Crystal, Symmetry, Case, Functional, Remark, Result
Mg₃Y₃RhAgAu, P6̄, -, MN12-SX, -, density of states within about 0.2 eV of the Fermi level 0.691 states/eV per atom
CaNi2Sb2, P4/nmm, -, WC, -, density of states within about 0.2 eV of the Fermi level 0.554 states/eV per atom
LuHfNi₂Ga₄, Amm2, -, DFT-r2SCAN, -, density of states within about 0.2 eV of the Fermi level 0.221 states/eV per atom
Co3Pd5, P4/mmm, +1.5% biaxial strain in the (001) plane, DFT (LDA), -, density of states within about 0.2 eV of the Fermi level 1.106 states/eV per atom; spin polarisation near the Fermi level -71.41 %; largest spin moment on one atom 1.946 μB; magnetocrystalline anisotropy (positive for an easy axis) -0.085 meV/atom; magnetocrystalline anisotropy per volume (positive for an easy axis) -1.055 MJ/m³; orbital moment of the most magnetic element 0.095 μB
C₃Ge₃Si₂, R3m, -, DFT-PBEsol, -, density of states within about 0.2 eV of the Fermi level 0.230 states/eV per atom
MnCo₂Pb, Fm3̄m, -, PBEsol+SOC, -, "density of states within about 0.2 eV of the Fermi level 0.365 states/eV per atom; largest spin moment on one atom 3.226 μB; largest orbital moment on one atom, in size 0.043 μB"
Pd₂NiSn₄, R3̄m, uniaxially strained by +4.5% along [11̄00], HISS, -, "density of states within about 0.2 eV of the Fermi level 0.272 states/eV per atom; energy relative to the unstrained cell 7.485 meV/atom; uniaxial stress, positive in tension 2.830 GPa"
KNdO2, R-3m, -, DFT-PBEsol, -, density of states within about 0.2 eV of the Fermi level 1.113 states/eV per atom; mean Fermi velocity 0.872 10⁵ m/s; spin polarisation near the Fermi level 100 %; largest spin moment on one atom 2.840 μB
InBi, P4/nmm, -, sX-LDA, doubtful, density of states within about 0.2 eV of the Fermi level 0.138 states/eV per atom
Ni₂Ge, P6̄2m, -, DFT (LDA), doubtful, density of states within about 0.2 eV of the Fermi level 0.422 states/eV per atom
LiTi2C, R-3m, -, DFT-PBEsol, -, density of states within about 0.2 eV of the Fermi level 0.864 states/eV per atom; mean Fermi velocity 2.110 10⁵ m/s; spin polarisation near the Fermi level -10.95 %; largest spin moment on one atom 0.164 μB
ordered Fe₃Sn₀.₅Ge₀.₅, P4/mmm, -, GAM, -, density of states within about 0.2 eV of the Fermi level 0.494 states/eV per atom; spin polarisation near the Fermi level -30.74 %; largest spin moment on one atom 2.782 μB
Hf₂ZrSe₅Te, P3m1, -, DFT-HSE06, -, density of states within about 0.2 eV of the Fermi level 0.056 states/eV per atom
PdNiSn₂, P4mm, -, revTPSS, -, density of states within about 0.2 eV of the Fermi level 0.381 states/eV per atom; mean Fermi velocity 6.165 10⁵ m/s
Pt5Cu, P-62m, -, rev-vdW-DF2, -, density of states within about 0.2 eV of the Fermi level 1.617 states/eV per atom
BaMg₂LaFe, P4/mmm, -, BEEF-vdW, -, density of states within about 0.2 eV of the Fermi level 0.981 states/eV per atom
Ru₉Al, P6̄m2, -, BLYP, -, density of states within about 0.2 eV of the Fermi level 0.798 states/eV per atom
AlIn₃N₃As, Pm, -, r²SCAN+rVV10, -, density of states within about 0.2 eV of the Fermi level 0.089 states/eV per atom
U₂Zr, P6/mmm, -, DFT-r2SCAN, -, density of states within about 0.2 eV of the Fermi level 1.845 states/eV per atom; mean Fermi velocity 2.095 10⁵ m/s
Mo₄Zr, I4/m, -, DFT-r2SCAN, -, density of states within about 0.2 eV of the Fermi level 0.529 states/eV per atom
PrIrSi, P4/nmm, -, HISS, -, density of states within about 0.2 eV of the Fermi level 0.388 states/eV per atom; spin polarisation near the Fermi level 66.36 %; largest spin moment on one atom 2.063 μB
NbPt8, I4/mmm, -, DFT (LDA), -, density of states within about 0.2 eV of the Fermi level 0.893 states/eV per atom
CoPd₂, Immm, +2.25% biaxial strain parallel to (001), PBEsol+SOC, -, "density of states within about 0.2 eV of the Fermi level 0.999 states/eV per atom; largest spin moment on one atom 2.034 μB; largest orbital moment on one atom, in size 0.108 μB"
MoAl8, I4/mmm, -, HISS, -, density of states within about 0.2 eV of the Fermi level 0.411 states/eV per atom